Calculated properties

crystal & symmetry & system & functional & remark & result \\
\hline
second transition state in the aqueous cleavage of the Si-C bond of SiF3-CH2Cl (a cluster model of a low-k film, as made or after a plasma) by HF2⁻ & - & 3 further explicit waters, etchant at 1 mol/L, associative path; at this point: Si-F forms and H transfer & B3LYP-D4/C-PCM & - & r(Si–C_leaving) 1.899 Å; imag. freq. (abs. value) 123 cm-1; Si-F distance (forming bond) 2.333 Å; angle between the incoming and leaving groups at the reaction center 179 ° \\
monoclinic (P21/c) HfO2 with Y on 6.25% of the cation sites and H on 3.12% of the anion sites & - & stress-free, one quasi-random Hf30Y2O62H2 cell & HSE06 on r2SCAN+rVV10 geometries & not checked against measurements & calculated energy band gap (counting any defect levels) 5.82 eV \\
zirconium disilicide & Cmcm, no. 63 & C49 structure, axes c < a < b, in shear on (100) along [001], other stresses relaxed & r²SCAN & past the first instability in r2SCAN & d(Si–Si) (most elongated Si–Si bond, shear strain γ = 14%) 2.825 Å; d(Si–Si) (most elongated Si–Si bond, shear strain γ = 17.5%) 2.896 Å; d(Si–Si) (most elongated Si–Si bond, shear strain γ = 21%) 2.972 Å; d(Si–Si) (most elongated Si–Si bond, shear strain γ = 24.5%) 3.051 Å; d(Si–Si) (most elongated Si–Si bond, shear strain γ = 28%) 3.133 Å \\
gaseous SiCpF2 & - & name: (cyclopentadienyl)difluorosilicon & G0W0@ωB97X-D3(BJ)//ωB97X-D3(BJ) & not checked against measurements & EB of occupied level 13 (numbered from the HOMO, degenerate levels grouped) 16.5 eV; EB of occupied level 14 (numbered from the HOMO, degenerate levels grouped) 17.3 eV; EB of occupied level 15 (numbered from the HOMO, degenerate levels grouped) 17.7 eV; EB of occupied level 16 (numbered from the HOMO, degenerate levels grouped) 17.7 eV; EB of occupied level 17 (numbered from the HOMO, degenerate levels grouped) 18.3 eV; EB of occupied level 18 (numbered from the HOMO, degenerate levels grouped) 18.5 eV \\
the aqueous cleavage of the Si-O bond of Si(OH)F2-OSiH3 (a cluster model of SiO2) by H3PO4 & - & no further explicit waters, etchant at 1 mol/L, associative path & r2SCAN-D4/SMD//B3LYP-D4 & this method missed its lab check & Gibbs free energy of the product complex relative to the separated reactants at 25 °C 33.0 kJ/mol \\
gaseous C2F5 & - & name: pentafluoroethyl radical & binary-encounter-Bethe (BEB) theory on G0W0 levels//ωB97X-D3(BJ) & not checked against measurements & total ionisation cross section σ_ion for 12 eV electrons 0.0374 Å²; total ionisation cross section σ_ion for 15 eV electrons 0.139 Å²; total ionisation cross section σ_ion for 20 eV electrons 0.894 Å²; total ionisation cross section σ_ion for 30 eV electrons 3.41 Å²; total ionisation cross section σ_ion for 50 eV electrons 6.49 Å²; total ionisation cross section σ_ion for 70 eV electrons 7.90 Å² \\
pentatitanium trisilicide & P63/mcm, no. 193 & Rh on the Ti site, lowest of the nonequivalent sites, elemental-reference or zero-vacancy-energy bounds for the rich limits, equilibrium with other compounds disregarded & r²SCAN & not checked against measurements & solution energy of Rh under Ti-rich conditions, relative to bulk Rh 0.01 eV; solution energy of Rh under Si-rich conditions, relative to bulk Rh -1.29 eV \\
reaction Rh(Me-amd)(CO)2* → Rh(CH3NC(CH3)NCH2)(CO)2* + H* on Rh(111) precovered with 10.2 H per nm² & - & 1.57 nm² cell, Me-amd: N,N'-dimethylacetamidinate & RPBE//rev-vdW-DF2 & - & apparent activation barrier, referenced to the gas-phase reactant -0.11 eV; coverage-induced shift of the transition-state energy from its clean-surface value, both relative to the gas phase 0.45 eV \\
the reaction MoO* → Mo* + O* on Si-terminated Mo3Si(110) precovered with 14.8 Si per nm² & - & 1.35 nm² cell & optB88-vdW//rev-vdW-DF2 & the same calculation in rev-vdW-DF2 missed its lab check on clean surfaces' barriers; the layer has a lower arrangement that the search missed; the barrier may be too high, as the path starts above the reactants' lowest state; the saddle has no imaginary mode on a rigid slab; a lower path, on which other bonds change too, may exist & coverage-induced shift of the transition-state energy from its clean-surface value, both relative to the gas phase -0.43 eV \\
amorphous In-Zn oxide (In:Zn = 1:1) & - & O atom (bonded to 2 In and 2 Zn; 2.91 Å from the defect) at an O vacancy holding one H (charge +1; as H on metal; the missing O was bonded to 3 In and 1 Zn; nearest metals Zn at 1.8 Å, In at 2.2 Å, In at 2.3 Å, In at 2.8 Å and In at 2.9 Å) & HSE06 on r2SCAN geometries & such values missed their lab check; a learned potential made the glass; the sign means little, as η is near 1 & ¹⁷O quadrupole coupling constant (C_Q) 3.48 MHz \\
4H-silicon carbide & P63mc, no. 186 & Ti-S pair (Ti_{Si}–S_{C}), 4H polytype, charge 0, spin 1, on the quasi-cubic site of C and the quasi-cubic site of Si, about C3v symmetry, nucleus: Ti with 4 C at 2.05 to 2.50 Å and 1 S at 2.31 Å, part of the defect and with the most spin & r2SCAN on HSE06 geometries & transition-metal guests' couplings missed their lab check; the orbital term is left out, and may be large; in a test radical the isotropic part was over 25% off the all-electron value & ⁴⁷Ti anisotropic hyperfine coupling b (A∥ = a + 2b) -4.16 MHz \\
uncovered (111) face of platinum & - & C atom (in CH3; bonded to 3 H, and to Pt of the surface; one of 3 alike) of the adsorbed product of the step AlMe2* → AlMe* + Me* (earlier: AlMe3 monomer dissociates at its bond to Me), adsorbate coverage of 0.94 per nm² & r2SCAN on r2SCAN+rVV10 geometries & one Me had left the Al atom beforehand, which the equation doesn't show; the program warned about the relaxation's electronic state; the product may have lower forms & net Bader charge of the carbon atom in the ground state -0.14 e; final-state Bader charge of C, including the core-hole charge -1.06 e; Bader electron gain ΔN of the adsorbate in response to core ionization (overestimates the transferred charge) 0.78; spread of the C 1s initial-state shifts across like atoms (highest minus lowest) 0.16 eV \\
reaction Si(CH3)2(OCH(CH2N(CH3)2)(CH3))* → Si(CH3)(OCH(CH2N(CH3)2)(CH3))* + CH3* on Ni(111) & - & - & r2SCAN+rVV10//rev-vdW-DF2 & not checked against measurements & ΔEr (each adsorbed species calculated separately) 0.02 eV \\
zinc telluride & F-43m, no. 216 & Na interstitial at the Te-core 30° Shockley partial dislocation, 1/6⟨112⟩ Burgers vector, ⟨110⟩ line direction, (111) glide plane, lowest-energy core among those tried, defects 17.3 Å apart along the line & HSE06 on r2SCAN geometries & the same calculation in r2SCAN missed its lab check in Si; includes the potential of a charged line, which depends on the cell & segregation energy to the dislocation for charge state +1, sign chosen so that positive means attraction 0.96 eV \\
indium gallium oxide (amorphous, 2 In per 1 Ga) & - & O atom (bonded to 3 In; to 3 In and 1 Ga without the defect; 3.66 Å from the defect) at interstitial H (charge -1; as H on metal; nearest metals In at 2.0 Å, In at 2.0 Å, Ga at 3.0 Å, Ga at 3.2 Å and In at 3.5 Å) & LAK on r2SCAN geometries & such values missed their lab check; a learned potential made the glass; usually not the lowest form at this charge; includes a lasting rearrangement of the glass; the sign means little, as η is near 1 & ¹⁷O quadrupole coupling constant (C_Q) 2.71 MHz \\
gaseous Zr(NMe2)3(O2CH) & - & name: tris(dimethylamido)(formato)zirconium & ωB97M-V//ωB97X-D3(BJ) & not checked against measurements & vertical IE 7.75 eV; adiabatic ionization energy 6.87 eV \\
H_i in a-In-Mg-Zn-O (In:Mg:Zn = 3:1:2) & - & averaged across sites, EF at the CBM, relative to half the H2 energy & HSE & a learned potential made the glass; not checked against measurements; some of its traps are shallow in r2SCAN, and may ionise in a larger cell & E_f (q = -1) 0.59 eV \\
amorphous Si2N2O & - & reaction Si-O + CH3OH → Si-OCH3 + H-O of one molecule with one Si-O bond, mean over 3 typical bonds & r2SCAN+rVV10 & barely checked against measurements; a learned potential made the glass; probably about 0.2 eV too low, to judge by coupled cluster on molecules; at some sites the attacked bond doesn't fully break; at some sites a higher saddle may lie on the way & saddle-point energy (isolated molecule + pristine glass taken as zero) 3.39 eV \\
polar orthorhombic hafnium oxide & Pca21, no. 29 & In on the Hf site, charge +1, spin 1, about C1 symmetry, nucleus: Hf with 7 O at 2.03 to 2.18 Å, 3.16 Å from the atom with the most spin & r2SCAN on HSE06 geometries & a lower, rearranged state exists; the electron may be partly the host's own & Voronoi spin population of the atom -0.021 electrons \\
Si2H6 on Si-terminated tetragonal MoSi2(112) in the presence of preadsorbed chlorine (4.8 × 10¹⁴ atoms/cm²) & - & slab area 1.24 × 10⁻¹⁴ cm² per cell & RPBE//rev-vdW-DF2 & the same calculation in rev-vdW-DF2 missed its lab check on clean surfaces & adsorbate binding energy (negative = attractive) 0.53 eV; change in adsorption energy relative to the clean surface (positive = weaker binding) 0.32 eV \\
aqueous oxidation of the Si-C bond in Si(OH)2F-CH3, a cluster model of a low-k organosilicate, by H2O2 with F⁻ & - & 3 additional explicit water molecules, 1 M preassociated etchant, stepwise oxidation & ωB97M-V/SMD//B3LYP-D4 & this method missed its lab check & Gibbs free energy of association of the separated reactants into the reactant complex at 25 °C 5.3 kJ/mol; Gibbs free energy of the first transition state (Si-O bond formation and 2 H transfers) relative to the separated reactants at 25 °C 61.1 kJ/mol; ΔG(INT) vs. separated reactants (adduct, 25 °C) 55.0 kJ/mol; Gibbs free energy of the product complex relative to the separated reactants at 25 °C -323.8 kJ/mol \\
BP (F-43m) with Si on 6.25% of the B sites (2.7×10²¹ cm⁻³) & - & periodic array of neutral dopants, at the undoped r2SCAN lattice, no spin-orbit coupling & LAK on r2SCAN geometries & the same calculation in HSE06 missed its lab check & m*e,opt of the undoped host in the RBA at matched carrier density 0.452 m₀; unscreened ħω_p (undoped host, rigid bands, same electron concentration) 2.86 eV \\
amorphous phase of In-Ga-Zn-O with 2:1:2 cation stoichiometry & - & O atom (bonded to 1 In and 3 Zn; 3.85 Å from the defect) at interstitial H (charge +1; as a hydroxyl; nearest metals Zn at 2.3 Å, Ga at 2.5 Å, Zn at 2.5 Å, In at 2.7 Å and Ga at 2.9 Å) & LAK on r2SCAN geometries & such values missed their lab check; a learned potential made the glass & ¹⁷O quadrupole coupling constant (C_Q) 1.82 MHz \\
gaseous InMe2(SiMe3) & - & name: dimethyl(trimethylsilyl)indium & binary-encounter-Bethe (BEB) theory on G0W0 levels//ωB97X-D3(BJ) & not checked against measurements & E(σ_max) for electron-impact ionization 68 eV \\
amorphous phase of In-Ga-Zn-O with 3:2:1 cation stoichiometry & - & Zn atom (bonded to 4 O; to 5 O without the defect; 3.66 Å from the defect) at an O vacancy holding one H (charge +1; as H on metal; the missing O was bonded to 1 In, 2 Ga and 1 Zn; nearest metals Ga at 1.8 Å, In at 2.0 Å, Ga at 2.6 Å, Zn at 3.1 Å and Ga at 3.2 Å) & r²SCAN & such values missed their lab check; a learned potential made the glass & nuclear quadrupole coupling constant C_Q of ⁶⁷Zn 16.4 MHz; quadrupolar asymmetry 0.16 \\
adsorbed Ge monomer on Si(100)-(2×1) with one Cl at each end of every surface dimer & - & - & HSE06+D3(BJ)//r2SCAN+rVV10 & not checked against measurements; the adatom is metastable, as it's lower once it enters or rearranges the surface & energy change on adsorbing an isolated atom on the surface (negative if bound) -1.722 eV \\
amorphous phase of In-Ga-Zn-O with 1:4:1 cation stoichiometry & - & O atom (bonded to 3 Ga; 2.69 Å from the defect) at an O vacancy holding one H (charge -1; as H on metal; the missing O was bonded to 1 In and 2 Ga; nearest metals In at 1.7 Å, Ga at 1.9 Å, Ga at 1.9 Å, Ga at 3.2 Å and Ga at 3.6 Å) & r²SCAN & such values missed their lab check; a learned potential made the glass; metals trap two of the electrons, and in HSE06 such forms are almost never as stable as charge +1 & ¹⁷O quadrupole coupling constant (C_Q) 5.75 MHz; quadrupolar asymmetry 0.25 \\
gaseous AlH(OH2) & - & name: aquahydridoaluminium & binary-encounter-Bethe (BEB) theory on G0W0 levels//ωB97X-D3(BJ) & not checked against measurements; a structure keeps a stray imaginary mode & electron-impact ionization rate constant (Maxwellian EEDF, Te = 2 eV) 1.5e-15 m³/s; electron-impact ionization rate constant (Maxwellian EEDF, Te = 3 eV) 6.8e-15 m³/s; electron-impact ionization rate constant (Maxwellian EEDF, Te = 5 eV) 2.6e-14 m³/s; electron-impact ionization rate constant (Maxwellian EEDF, Te = 10 eV) 8.5e-14 m³/s \\
monoclinic gallium oxide & - & Si-Be pair (Si_{Ga}–Be_{Ga}), charge state 0, at the Ga site coordinated by 4 O at 1.84–1.87 Å & r²SCAN & such values missed their lab check & O 1s initial-state CLS (binding-energy scale, perfect-crystal reference) of one atom at a distance of 0.9 Å from the defect centre -0.09 eV; O 1s initial-state CLS (binding-energy scale, perfect-crystal reference) of one atom at a distance of 2.2 Å from the defect centre -0.71 eV; initial-state O 1s core-level shift (CLS, binding-energy scale) from the perfect lattice for one atom in the shell 2.3 Å from the defect center, ranked 3rd of the shell's 3 site classes by decreasing value -0.65 eV; oxygen 1s initial-state chemical shift in binding energy, referenced to the perfect lattice, for the atom with the 2nd highest value among 3 distinct kinds lying 2.3 Å from the centre of the defect 0.08 eV; oxygen 1s initial-state core-level shift (CLS) in binding energy with respect to the pristine crystal, for the one atom with the highest value among 3 inequivalent types 2.3 Å from the center of the defect 0.41 eV; initial-state O 1s core-level binding-energy shift relative to the perfect crystal (single atom 3.0 Å from the defect center, lower value of the 2 inequivalent sites at that distance) -0.67 eV \\
gaseous LaBr3 & - & name: lanthanum tribromide & binary-encounter-Bethe (BEB) theory on G0W0 levels//ωB97X-D3(BJ) & not checked against measurements & maximum total electron-impact ionization cross section 18.7 Å²; E(σ_max) for electron-impact ionization 60 eV \\
α-Al2O3(0001) after chlorination, with 5.1 terminal Cl/nm² and 5.1 bridging OH/nm² & - & reaction O-H* + AlMe3 → O-AlMe2* + CH4 (first ligand exchange), simulation box cross-sectional area: 1.37 nm2 & r2SCAN+rVV10 & this method missed its lab check on barriers & forward barrier from the adsorbed state 1.25 eV; transition-state energy relative to the separated reactants 0.71 eV; reverse activation barrier Ea,r with respect to the adsorbed products 2.74 eV; effective barrier with desorption included (largest climb from any state to a later one along the reaction path) 1.25 eV \\
protonolysis reaction WCl4F(g) + HF(g) → WCl3F2(g) + HCl(g) & - & - & CCSD(T)//ωB97X-D3(BJ) & the same calculation in ωB97M-V missed its lab check on activation energies; strong spin-orbit coupling is left out; its basis overbinds saddles with such heavy atoms, so the barrier is probably too low & activation enthalpy at 298 K relative to the separated reactants on the doublet surface 3.2 kJ/mol \\